Calculated properties

monoclinic HfO2 in P21/c, In on Hf's site next to Ta on Hf's site, charge -1, spin 1/2, about C1 symmetry, nucleus: Hf with 7 O at 2.05 to 2.25 Å, 3.43 Å from the atom with the most spin by r2SCAN on HSE06 geometries (remark: hardly checked against measurements for such a metal; the isotropic part lacks core polarization) → Hf-177 isotropic HFCC 6.91 MHz, ¹⁷⁷Hf dipolar HFC A$_{dip}$ (A∥ = A$_{iso}$ + 2A_dip) 0.37 MHz
disilicon dinitride oxide in Cmc2$_{1}$, Fe$_\text{Si}$, total magnetization (μB): 5 for q = -1, 4 for q = -2 by DD-r2SCAN → trap level E$_{t}$ − E$_{v}$ (-1/-2) 5.64 eV, trap depth E$_{c}$ − E$_{t}$ (-1/-2) 2.41 eV